Calculated properties

rev-vdW-DF2 gives the reaction Ti(CH3)2Cp2* → Ti(cyclo[CCHCHCHCH])(CH3)2(Cp)* + H* on Si-terminated C54-TiSi2(111) (remark: this method missed its lab check) a forward barrier E$_a$,fwd, referenced to the adsorbed reactant of 0.97 eV and a transition-state energy relative to the gas-phase reactant of 0.30 eV.